{"compound": "rhombohedral GeAs2Se4", "space_group": "#166", "system": "(10-17) slab, Se termination above GeAs2Se2, from the bulk band edges", "method": "r2SCAN+rVV10", "electron affinity χ [eV]": 4.23}
{"compound": "monoclinic Sn5Zn2Hg3Cu10S20", "space_group": "#5", "system": "(0 0 1) slab, S termination above Cu, S, Sn, S, Cu, S, Hg, S, Cu and S, from the bulk band edges", "method": "DFT (r2SCAN)", "electron affinity χ [eV]": 6.05}